Simulation summary

HSE06 gives interstitial C near the interface of nitrided SiO2 on the polar faces of 4H-SiC (0.6 Å into the amorphous SiO2 from interface 2, the C face, (000-1), of 4H-SiC against nitrided SiO2, bonded to 2 C at charge +2, bonded to 1 C + 3 Si at charge -2) (remark: one site in one model; the defect moves or rebonds away from this site; this method missed its lab check) an isotropic C-13 hyperfine coupling of the atom with the most spin (charge state +1) of 105.5 MHz.